When the recoil ejection of AlF from the surface of (110) surface of aluminum, initially bare, with 8.9 fluorine atoms added per square nanometer (recoil of 6.032 eV along the outward normal given to the entire AlF group with the ligands it shares with neighbours, 7 Al–Al and 1 F–Al surface bonds, Al 4.31 Å beneath the top atom, cell area 0.90 nm², 0 K, one trajectory) is calculated with r2SCAN molecular dynamics, the kinetic energy of the AlF along the normal (at 10.34 fs) is 4.80 eV, the kinetic energy of the AlF along the normal (at 25.31 fs) is 2.45 eV, the kinetic energy of the AlF along the normal (at 43.96 fs) is 1.15 eV, the kinetic energy of the AlF along the normal (at 69.39 fs) is 0.64 eV, the kinetic energy of the AlF along the normal (at 102.06 fs) is 0.41 eV and the kinetic energy of the AlF along the normal (at 144.56 fs) is 0.24 eV.